First-principles data

[DFT (PBEsol)] Pt9Ga2Sn [P-3m1]: DOS within ~0.4 eV of EF = 0.476 states/eV per atom, formation energy referenced to the Pm-3m phases of Pt3Ga and Pt3Sn = -0.430 meV per atom
[MACE-MPA-0 (machine-learned potential)] MgCdZn2O4 [P3m1]: elastic constant C44 = 25.12 GPa
[r2SCAN+rVV10] ordered Ta0.5Nb0.5As0.5P0.5 [Imm2], neutral tantalum-on-niobium antisite (TaNb), 36-site supercell, all Δμ = 0 relative to the elemental phases: defect formation energy = 0.27 eV
[revTPSS] Mn3Fe3Sb2P [P-6]: magnetization M = 1.53 μB per atom
[DFT (PBEsol)] (001) α-H2Mg surface [P4_2/mnm], film thickness 13.5 Å: surface energy = 0.79 J/m^2
[PBE+D3] Cl4Cs2InLi [P4mm], tellurium replacing chlorine (TeCl) (next to 1 Li), 1/16 substitution: total spin magnetic moment of the cell = 1 μB, highest spin magnetic moment among all atomic sites = 0.782 μB
[DFT (PBEsol)] Ag2Cu, (0001) film, about 13 Å thick ({111} on the underlying cubic axes): DOS within ~0.2 eV of EF = 0.283 states/eV per atom
[PET-OMat-S (machine-learned potential)] HfN3Zr2 [P-3m1], neutral nitrogen monovacancy (VN) (site 3 of 3), 36-site supercell, all Δμ = 0 relative to the elemental phases: defect formation energy = 3.22 eV
[DFT (PBEsol)] (010) ordered AlP0.5As0.5 surface [Cm], film thickness 6.0 Å: electron affinity (EA) = 5.16 eV
[rev-vdW-DF2] ordered Hf0.5Zr0.5S2 [C2/m]: V/N = 22.3 Å3/atom
[revPBE] galena (PbS) [Fm-3m], (110) surface, 6.4 Å film: calculated energy gap = 0.00 eV [measured: bulk PbS (Fm-3m): band gap = 0.42 eV (300 K)]
[AM05] (0001) alpha-quartz GeO2 surface [P3_221], film thickness 5.7 Å: ionization potential = 8.07 eV
[DFT (PBEsol)] (100) Cd3SSe2 surface [Imm2], film thickness 4.3 Å (remark: doubtful: it includes the strain energy of another functional's geometry): surface energy = 0.38 J/m^2
[PET-MAD-S 1.6 (machine-learned potential)] Ti3S4 [P63/m]: E_f = -1.70 eV per atom
[DFT (PBE)] Cs2MoTlF6 [Fm-3m], (110) surface, 13.5 Å film: ionization potential = 3.02 eV
[DFT (PBE)] AgLiCl2 [R-3m], (10-10) surface, 6.4 Å film: electron affinity (EA) = 4.61 eV
[r2SCAN meta-GGA] PTa [Fdd2]: highest Γ-point phonon frequency of the simulation cell = 412.2 cm^-1
[DFT (PBE)] ordered Hf0.8Ti0.2C [C2/m]: calculated energy gap = 0.00 eV
[DFT (PBE)] Al4La [I4/mmm]: DOS within ~0.2 eV of EF = 0.512 states/eV per atom
[HSE06@PBE] (11-20) BGaP2 surface [R3m], film thickness 3.5 Å: ionization potential = 6.09 eV
[DFT (PBEsol)] AlGa5Sb6 [P2], neutral gallium monovacancy (VGa) (site 3 of 3), 24-site supercell, all Δμ = 0 relative to the elemental phases: defect formation energy = 2.05 eV
[PBE+D3(BJ)] ordered Si0.5Ge0.5O2 [C222_1]: Hill shear modulus = 27.99 GPa, modulus of elasticity (Hill average) = 55.48 GPa
[r2SCAN meta-GGA] MgCd2TeS2 [Cc]: formation energy referenced to the Imm2 phases of MgCd2S3 and MgCd2Te3 = 17.56 meV per atom
[DFT (PBEsol)] (10-10) CaMg2 surface [P6_3/mmc], film thickness 16.1 Å: average nearest-neighbor distance = 3.213 Å, slab thickness d between the centres of the outermost atoms = 14.52 Å, shortest interatomic distance = 3.035 Å
[DFT (PBE)] Ti [Cmmm], substitutional hafnium impurity (HfTi) (14-fold site), 8.33% Hf doping, +3% biaxial strain in the (10-10) plane: cell length a = 4.717 Å, lattice parameter b = 7.888 Å, c = 2.916 Å, mean dopant–neighbour distance over the 14 closest atoms = 3.042 Å, volumetric strain based on volume per atom = 1.416 %
[HSE06 hybrid DFT] FRb, (001) surface slab, film thickness ~11 Å: electron affinity (EA) = 0.81 eV
[DFT (PBEsol)] Cs2HfTiBr6 [P-3m1]: magnetization M = 0.20 μB per atom
[DFT (PBE)] YScIn2N4 [C2/m], (010) surface, 8.4 Å film (remark: doubtful): vacuum work function = 3.85 eV
[DFT (PBEsol)] ordered Hf0.5Zr0.5N [P4/mmm]: DOS within ~0.2 eV of EF = 0.305 states/eV per atom, average electron speed at the Fermi level = 10.18 10⁵ m/s, Hill shear modulus = 165.9 GPa, modulus of elasticity (Hill average) = 415.9 GPa, elastic constant C11 = 494.4 GPa, elastic constant C12 = 241.7 GPa
[DFT (PBEsol)] (001) As2CoNi surface [Pnnm], film thickness 5.4 Å (remark: doubtful: it includes the strain energy of another functional's geometry): surface energy = 1.41 J/m^2
[DFT (PBEsol)] ZrTiSi2 [Pmn21], (010) surface, 13.4 Å film: surface energy = 2.68 J/m^2
[DFT-LDA] ordered In0.125Al0.875N [P3m1], carbon replacing nitrogen (CN) (site 5 of 8), dopant: C, 12.5%: calculated widest gap in the density of states around EF = 1.653 eV, calculated ε(lowest unoccupied) − ε(highest occupied) = 0.000 eV